{"formula": "cubic Y2O3", "xc": "HSE06", "E_form [eV per atom]": -3.72, "experimental value": "formation enthalpy = -1905.3 kJ/mol (298 K)"}
{"formula": "D8m W5Si3", "xc": "r2SCAN", "calculated density [g/cc]": 14.58, "formation energy ΔEcp relative to the most competing phases [meV atom⁻¹]": 20, "cohesion energy [eV per atom]": 6.89, "DOS at EF [per eV per atom]": 0.46, "experimental value": "density = 14.4 g/cm³ (298 K)"}
{"formula": "Fe5Ga", "sg": "Cmmm, No. 65", "xc": "r2SCAN", "bulk elastic modulus [GPa]": 152}
{"formula": "LaCuOTe", "sg": "P4/nmm, No. 129", "case": "(101) facet", "xc": "r2SCAN", "surface energy [J m⁻²]": 0.65}
{"formula": "AgIn3Sb2Te2", "sg": "P-4m2, No. 115", "case": "Cu_{i}", "xc": "a hydrogen-like model (on r2SCAN+rVV10's band mass)", "remark": "a hydrogen-like estimate", "position of the defect's donor level below E_CBM [eV]": 0.00, "deepest defect transition level, from the nearer of the VBM and CBM [eV]": 0.00}
{"formula": "MgGa5", "sg": "P6/mmm, No. 191", "case": "(11-20) facet", "xc": "r2SCAN+rVV10", "remark": "perhaps lowered by a distortion", "surface energy [J m⁻²]": 0.36}
{"formula": "FeTaO4", "sg": "I41md, No. 109", "case": "(110) facet", "xc": "r2SCAN", "surface energy [J m⁻²]": 1.12}
{"formula": "CoSi31B16P16", "sg": "C2, No. 5", "xc": "r2SCANh", "E_form [eV per atom]": -0.18}